Computed values

According to r²SCAN+D3(BJ), HfZrSe2Te2 in P-3m1 (-1.5% biaxial strain in the (0001) plane) has a density of states within about 0.2 eV of the Fermi level of 0.218 states/eV per atom, an energy relative to the unstrained cell of 3.644 meV/atom and a mean in-plane stress, positive in tension of -1.506 GPa.